First-principles data

Calculations on BaCeCl3F3 in P-6, No. 174 with DD-r2SCANH with spin-orbit coupling yield an excess of the least direct gap over the band gap by DD-r2SCANH of 0.03 eV. Calculations on Hg3Te2O4F4 in P-1, No. 2 with DFT-HSE06 yield a magnetic moment of 0.00 μB/atom.